Simulation summary

Within DFT (r2SCAN), Pt4Cu3Ge [I4/mmm, no. 139] is found to have a unscreened plasma energy of free electrons of 6.41 eV, a least unscreened plasma energy over polarisations of 5.86 eV, a plasmonic quality −ε1/ε2 at 633 nm of 0.08, a sunlight absorbed by an opaque piece of 37 %, a daylight through a 10 nm film of 23 % and a width of hyperbolic range of 0.00 eV.

Within DFT (r2SCAN), Ca8Mg2Ir [C2/m, no. 12] is found to have a permittivity at 633 nm (ε1) of -6.6 and a permittivity at 633 nm (ε2) of 6.9.

Within DFT (r2SCAN), BaV2SiO8 [P-3, no. 147] is found to have an electron density of states mass of 8.6 m_e, an effective density of conduction states at 300 K of 6.3e+20 per cm³, a distance to the next conduction band of 0.00 eV, a hole mass of 3.4 m_e, a hole density of states mass of 6.8 m_e and an effective density of valence states at 300 K of 4.4e+20 per cm³.

Cu15AuZn4 [P4/mmm, no. 123] was studied in DFT (r2SCAN), where its plasma frequency equals 7.59 eV, its rms Fermi velocity equals 9.83 ×10⁵ m/s, its resistivity times mean free path equals 8.69 ×10⁻¹⁶ Ω m², its lowest plasma frequency equals 7.06 eV, its highest plasma frequency equals 7.84 eV and its resistivity times mean free path along best axis equals 8.24 ×10⁻¹⁶ Ω m².